Calculated properties

We ran PBEsol on the band of the rock of NH2 bonded to Hf (the lower in wavenumber of 2 such; 2 modes per cell) at the reacting site before the step N-H* + N-Hf(NH2)3* → (N)2Hf(NH2)2* + NH3 (earlier: HfCl4 binds at N-H and loses Cl as HCl, then NH3 replaces the grafted group's Cl with NH2, releasing HCl (three times)) on AlN(10-10), with one NH2 on each top Al and one H on each top N (0.9 nm² cell) (remark: not checked against measurements; another conformer than in r2SCAN+rVV10; less sure, as it couples to atoms that were held) and found that its infrared intensity (per cell, field normal to the surface) is 1.6 km/mol.

When the band of the O-H stretch of hydrogen-bonded OH bonded to Ge (one mode per cell) at the reacting site after the step Ge-O-H* + HfCl4 → Ge-O-HfCl3* + HCl (earlier: GeCl4 binds at O-H and loses Cl as HCl, then H2O replaces the grafted group's Cl with OH, releasing HCl (three times)) on α-cristobalite SiO2(101) with 4.9 single silanols per nm² (1.6 nm² cell) is calculated with r2SCAN+rVV10 (remark: not checked against measurements; the product may have lower forms), the infrared intensity (per cell, field normal to the surface) is 13 km/mol.